Calculated properties

trigonal Br6CaHf in P-31m | DFT-HSE06 | computed minimum vertical gap between the valence and conduction bands: 3.77 eV
tetragonal AsCdK in P4/nmm | DFT-r2SCAN | crystal density: 4.54 g/cm3 | E_compound − E_competing phases: -102 meV atom⁻¹ | E_coh: 2.16 eV atom⁻¹
tetragonal BiOI in P4/nmm | r2SCAN+rVV10, harmonic | lowest zone-centre optical mode frequency calculated with r2SCAN (negative if imaginary): 46 cm^-1 | r2SCAN maximum zone-center phonon frequency without the nonanalytic correction: 448 cm^-1 | r2SCAN minimum phonon frequency ω_min over cell-doubling modes (< 0 if imaginary): 15 cm^-1 | wavenumber of the largest imaginary mode at the r²SCAN level (written as negative, 0 if absent): 0 cm^-1 | r²SCAN maximum phonon frequency ω_max: 497 cm^-1 | average phonon frequency ⟨ω⟩ calculated with r2SCAN: 174 cm^-1
orthorhombic Mo3O12Sc2 | DFT-r2SCAN | total magnetic moment per atom: 0.00 μB/atom